DFT results

Fe3Co5Ni2 (#8) was studied in PBEsol+DMFT, where its largest long-lived d-shell local moment in the paramagnetic state equals 1.495 μ_B, its largest instantaneous d-electron local moment equals 2.250 μ_B and its quasiparticle mass enhancement 1/Z equals 2.322.
Within PBEsol+DMFT, Fe_Mg in MgSc3S (#221) (1 out of 8) is found to have a largest long-lived d-shell local moment in the paramagnetic state of 1.439 μ_B and a largest instantaneous d-electron local moment of 2.281 μ_B.
Ta3CrC4 (P4/mmm) was studied in PBEsol+DMFT, where its largest long-lived d-shell local moment in the paramagnetic state equals 1.601 μ_B and its largest instantaneous d-electron local moment equals 2.373 μ_B.
Within PBEsol+DMFT, the (001) facet of Hf2V2C3 (#12) (5.0 Å thick layer) is found to have a largest long-lived d-shell local moment in the paramagnetic state of 0.351 μ_B, a largest instantaneous d-electron local moment of 1.817 μ_B and a quasiparticle mass enhancement 1/Z of 1.199.
Within PBEsol+DMFT, neutral Ru_i in RuTlTeO6 (#149) (27 atoms per supercell) is found to have a largest long-lived d-shell local moment in the paramagnetic state of 0.614 μ_B and a largest instantaneous d-electron local moment of 1.474 μ_B.
LaFe2PN (#63) was studied in PBEsol+DMFT, where its largest long-lived d-shell local moment in the paramagnetic state equals 0.598 μ_B, its largest instantaneous d-electron local moment equals 1.927 μ_B and its quasiparticle mass enhancement 1/Z equals 1.713.
Neutral F_i in RuAgBi2O6 (#146) (30 atoms per supercell) was studied in PBEsol+DMFT, where its largest long-lived d-shell local moment in the paramagnetic state equals 2.202 μ_B and its largest instantaneous d-electron local moment equals 2.569 μ_B.
A (001) film of RbTiSe2 (about 8 Å thick (on the ordered crystal's own axes), with Te for the outermost Se) was studied in PBEsol+DMFT, where its largest long-lived d-shell local moment in the paramagnetic state equals 1.158 μ_B and its largest instantaneous d-electron local moment equals 1.758 μ_B.